crystal, theory, work function Φ [eV]
L21 Ni2MnAl (210), r²SCAN, 4.27